Computed values

Zr3C2 (space group P-3m1) (+1.5% biaxial strain in the (11-20) plane) was studied in GGA-PBEsol, where its volume equals 15.6 Å³/atom.